Calculated properties

Si(SO4)2 (P-3) (scheme: MBD, parts: layers) was studied in HSE06+TS (on r²SCAN+D4's structures), where its HSE06 exfoliation energy E_exf with TS dispersion correction equals 11.3 meV Å⁻².